Simulation summary

LiTlMnCl4 (P2_1/m, No. 11) / r²SCAN+U+rVV10 shifted to the HSE06 gap / photon energy at which the direct absorption coefficient reaches 1 μm⁻¹ 5.13 eV / computed optical absorption onset relative to Eg 0.13 eV / photon energy at which the direct absorption coefficient reaches 10 μm⁻¹ 5.51 eV / absorption coefficient at 589 nm from direct transitions 0.00 per μm / ideal PCE at 0.5 μm absorber thickness (direct transitions only) 0.0 %
SrSeO3 (Pnma, No. 62) / DFT (r2SCAN) / elastic shear modulus 28.9 GPa / Young's modulus of elasticity 73.9 GPa / Poisson ratio 0.28 / density 4.65 g/cm^3 / bulk modulus B 55.1 GPa / universal anisotropic index 0.80
TlYMgBr6 (P-31c, No. 163) / r²SCAN+rVV10 / Bader volume averaged over Tl sites 32.8 Å³ / Bader volume averaged over Y sites 14.8 Å³ / Bader volume averaged over Mg sites 6.0 Å³ / Bader volume averaged over Br sites 40.6 Å³
Sr3Pd2Zn4 (C2/m, No. 12) / DFT (r2SCAN) / single-crystal elastic constant C11 60.4 GPa / single-crystal elastic constant C12 33.1 GPa / single-crystal elastic constant C13 28.5 GPa / single-crystal elastic constant C22 65.2 GPa / single-crystal elastic constant C23 42.5 GPa / single-crystal elastic constant C33 61.5 GPa
ZrIr4Ga3 (P4/mmm, No. 123) / DFT (r2SCAN) / volume 14.8 Å^3/atom
spinel ZnFe2O4 (Fd-3m, No. 227) / GW (G0W0 from r²SCAN) / computed band-gap energy 2.38 eV [experiment: band gap 1.9 eV (approximate value)]
Sr2MgCu4Ga3 (P-4m2, No. 115) / DFT (r2SCAN) / ρλ along the worst axis 22.3 ×10⁻¹⁶ Ω m²
PtAg8Au2 (Immm, No. 71) / DFT (r2SCAN) / Pt 5d projected DOS at the Fermi level (states/eV per Pt atom) 0.34 / Ag 4d projected DOS at the Fermi level (states/eV per Ag atom) 0.049 / Au 5d projected DOS at the Fermi level (states/eV per Au atom) 0.055